DFT results

Calculations on LiLuBr2Cl2 (P2/c) (gap: HSE06, wavelength: 589, thickness: 500) with an independent-particle absorption spectrum (r2SCAN+rVV10, shifted to HSE06's gap) yield an Abbe number of 35.6.
Calculations on NaCuO (I4/mmm) with r²SCAN yield a crystallographic density D_x of 3.81 g/cc, an energy relative to competing phases of -50 meV/atom and an energy of cohesion of 3.71 eV atom⁻¹.
With r²SCAN, we obtain for Pd6Tl2B (P4/mmm) a magnetic moment per atom of 0.00 μ_B/atom.
With r2SCAN+rVV10, we obtain for Cs2AgCl3 (P63/mmc) a calculated electronic band gap of 3.48 eV.
With HSE06, we obtain for Li2Al2SeSCl4 (P-1) a calculated electronic band gap of 4.44 eV.
Calculations on BaSrIn2Ge2 (P63/mmc) with r²SCAN yield a ΔE_f of -0.61 eV atom⁻¹.
Calculations on KAg3S2 (P-3m1) with r2SCAN+rVV10 yield a magnetic moment per atom of 0.00 μ_B/atom.
With LAK, we obtain for LiCaP (P4/nmm) a volume per atom of 19.2 Å³/atom.
With r²SCAN, we obtain for EuAlSiN3 (Cc) a magnetic moment per atom of 1.17 μ_B/atom.
Calculations on BiCd2I7 (R-3) with r2SCAN+rVV10 yield a calculated electronic band gap of 2.46 eV.
With r2SCAN+rVV10, we obtain for BaSrHg2O4 (P-3m1) a volume per atom of 21.5 Å³/atom.
Calculations on AlCrF6 (Imma) with r²SCAN yield a magnetic moment per atom of 0.00 μ_B/atom.
Calculations on LiFe(TeO3)2 (P3) with r2SCAN+U yield a volume per atom of 14.1 Å³/atom.
With r2SCAN+rVV10, we obtain for NaCaYF6 (P3) a crystallographic density D_x of 4.11 g/cc, an energy relative to competing phases of -10 meV/atom and an energy of cohesion of 5.59 eV atom⁻¹.
With r²SCAN, we obtain for NbCo4Be2Si2 (P4/nmm) a crystallographic density D_x of 7.07 g/cc, an energy relative to competing phases of 28 meV/atom, an energy of cohesion of 5.19 eV atom⁻¹ and a DOS at the Fermi level of 0.32 per eV per atom.
Calculations on LiMnNiSi (P4/nmm) with r²SCAN yield a maximum atomic magnetic moment μ_max of 3.54 μB, a magnetization of 0.00 T, a Fermi-level spin polarization magnitude of 0.0 % and an energy advantage of parallel spin alignment over the best alternative arrangement of -120 meV per magnetic atom.
Experimentally, Mg3N2 (Ia-3) has a formation enthalpy of -461.1 kJ/mol (298 K). With HSE06, we obtain for Mg3N2 (P-3m1) a ΔE_f of -0.65 eV atom⁻¹.
With vdW-DF3-opt2, we obtain for NaSnP (P63mc) a magnetic moment per atom of 0.00 μ_B/atom.
With PBE, we obtain for half-Heusler MgPtSb (F-43m) a calculated electronic band gap of 0.00 eV.
With r2SCAN+U, we obtain for PbZnF6 (R-3) a magnetic moment per atom of 0.00 μ_B/atom.
Calculations on Hg3Te2Se (P3112) with G0W0 with spin-orbit coupling yield a calculated electronic band gap of 0.93 eV.
Calculations on SrCoF4 (C2/c) with PBE+U yield a volume per atom of 14.7 Å³/atom.
With r2SCAN+D4, we obtain for ThTe2I2 (C2/m) a magnetic moment per atom of 0.00 μ_B/atom.
Calculations on Mg2MnO3 (C2/m) with r2SCAN+U yield a crystallographic density D_x of 4.24 g/cc and an energy relative to competing phases of 19 meV/atom.
With r²SCAN, we obtain for VRuOs (Ama2) a ΔE_f of -0.08 eV atom⁻¹.
With r2SCAN+U, we obtain for Ba4ScMo3F20 (P-1) a ΔE_f of -3.58 eV atom⁻¹.
With r²SCAN, we obtain for Mg3OsH6 (Cc) a magnetic moment per atom of 0.00 μ_B/atom.
Calculations on MoGa4 (Im-3m) with r²SCAN yield a ΔE_f of -0.17 eV atom⁻¹.
Experiment gives RhTe2 (Pa-3) a density of 8.89 g/cm³ (pyrite, polycrystal, X-ray density from lattice parameter). With PBEsol, we obtain for RhTe2 (Pa-3) a crystallographic density D_x of 8.95 g/cc and a DOS at the Fermi level of 0.67 per eV per atom.
With PBE, we obtain for Fe2Cr5S8 (P-3m1) a ΔE_f of -0.57 eV atom⁻¹.
Calculations on CsLiOs2O6 (P63/mmc) with r²SCAN yield a calculated smallest valence-to-conduction band separation at the same k-point of 0.94 eV.
With PBE, we obtain for NaVF3 (Pnma) a ΔE_f of -2.58 eV atom⁻¹.